Calculated properties

La6Si2AsTe3 (space group C2/m, No. 12) / r2SCAN+rVV10 / mean atomic volume: 32.1 Å3/atom
Li6Mg3Tl (space group P2_1/m, No. 11) / r2SCAN / thallium electric field gradient (V_zz): 6.42 ×10²¹ V/m² / asymmetry parameter of the electric field gradient at Tl: 0.89
AuGaSn (space group P4/nmm, No. 129) / r2SCAN / density of states at the Fermi level with spin-orbit coupling: 0.36 per eV per atom
Sc2Mg3Cu4 (space group P-3m1, No. 164) / r2SCAN / Drude plasma energy ħΩ_p: 4.72 eV / v_F,rms: 5.01 ×10⁵ m/s / λ × ρ_0: 12.0 ×10⁻¹⁶ Ω m² / minimum plasma energy ħω_p: 4.66 eV / highest plasma frequency ω_p in any direction: 4.74 eV / resistivity scaling figure of merit ρλ for the best axis: 11.9 ×10⁻¹⁶ Ω m²
MgMnV4O12 (space group P1, No. 1) / r2SCAN+U / ΔH_f: -2.36 eV atom⁻¹
NaRuF6 (space group R-3, No. 148) / r2SCAN / ruthenium 4d occupation number per atom: 5.2 / mean energy of the filled ruthenium 4d states measured from the valence band edge: -4.19 eV / fluorine 2p occupation number per atom: 5.5 / mean energy of the filled fluorine 2p states measured from the valence band edge: -2.89 eV
C14H12Ag2N8S2 (space group Aea2, No. 41) / r2SCAN+rVV10 / crystallographic density D_x: 2.22 g/cm³
Ca3MnO4 (space group Pmmm, No. 47) / r2SCAN+U shifted to the HSE06 gap / E_onset (direct absorption, α = 1/μm): 5.05 eV / theoretical absorption threshold measured from the band-gap energy: 0.68 eV / E_onset (direct absorption, α = 10/μm): 5.76 eV / direct absorption coefficient at 589 nm: 0.00 per μm / η_max of an ideal 0.5 μm thick solar cell (direct transitions only): 0.0 %